Calculated properties

When the IrNiO6Sb (110) surface (space group P4_2nm) is calculated with r2SCAN+U, the valence band maximum below the vacuum level is 6.68 eV.